## surface decomposition of NH3* to NH2* + H* on the Al termination of Al3Ta(110)
harmonic transition-state theory on r2SCAN+rVV10//rev-vdW-DF2 results
remark: the same calculation in rev-vdW-DF2 missed its lab check on barriers
log10 of the forward rate constant in s⁻¹ (200 °C): 0.9
log10 of the forward rate constant in s⁻¹ (300 °C): 2.9
log10 of the forward rate constant in s⁻¹ (400 °C): 4.3
log10 of the reaction probability per collision from the gas (300 °C): -4.4

## HfSiO4 (amorphous), reaction Hf-O + H2O → Hf-OH + H-O of one molecule with one Hf-O bond, at one 2.01 Å bond selected for a low transition-state energy, attacked Hf coordinated by 6 O, leaving O by 1 Si and 1 Hf, Hf–O–Si angle 103°
r2SCAN+rVV10 results
remark: a learned potential made the glass; other bonds change too; the attacked bond doesn't fully break
zero-point correction to the transition-state energy (relative to the free gas and the empty glass): 0.02 eV
zero-point correction to the reaction energy (from the free gas and the empty glass): 0.10 eV

## the gas-phase dissociative electron attachment e⁻ + IrOF → IrF + O⁻
r2SCAN-D4//ωB97X-D3(BJ) results
remark: not checked against measurements; includes a large, rough spin-orbit shift
thermochemical threshold energy at 0 K: 4.56 eV

## clean Ru(0001), reaction [CHO2]* + HfCp(NMe2)3 → NMe2* + [CHO2]Hf(C5H5)(NMe2)2* (HfCp(NMe2)3 = (cyclopentadienyl)tris(dimethylamido)hafnium) at a full inhibitor layer of HCOOH (bound by HCOOH → CHO2* + ½ H2; 7.6 per nm²), 1.57 nm² periodic slab model
rev-vdW-DF2//r2SCAN+rVV10 results
remark: not checked against measurements; a surface atom is drawn up, over an unknown barrier; from a constrained structure, not a true saddle; its electronic state is in doubt
transition-state energy (relative to the separated reactants): 3.53 eV
activation barrier (from the adsorbed state): 4.44 eV

## gaseous VO2, name: vanadium dioxide
PBE0-D3(BJ)//ωB97X-D3(BJ) results
remark: the double hybrid and the other functionals disagree
adiabatic ionization energy: 8.77 eV

## Ru adatom on Ru/Si-terminated Pnma Ru2Si(100), unreconstructed surface, lowest-energy termination
RPBE results
remark: the same calculation in r2SCAN missed its lab check on pure metals' adatoms; may include the magnetism of the slab's underside; uses lower magnetic states in which it wasn't relaxed; this ideal face wouldn't be stable in equilibrium
migration barrier (along [010]): 1.35 eV
activation energy of diffusion, formation plus migration (along [010], stoichiometric crystal at 300 °C): 1.88 eV
migration barrier (across [010]): 1.72 eV
activation energy of diffusion, formation plus migration (across [010], stoichiometric crystal at 300 °C): 2.25 eV

## BiReO4 in Cmcm, #63, at the r2SCAN equilibrium geometry, lattice constants ordered a < c < b
HSE06 results
mean Fermi velocity: 7.93 ×10⁵ m/s

## 2H-MoTe2 (P63/mmc) with Nb on 3.12% of the Mo sites (4.1×10²⁰ cm⁻³), bulk layered crystal, periodic array of neutral dopants, at the undoped r2SCAN+rVV10 lattice, no spin-orbit coupling
r2SCAN on r2SCAN+rVV10 geometries results
remark: the same calculation in HSE06 missed its lab check
theoretical change in the band gap on doping (between the host-like band edges): -0.018 eV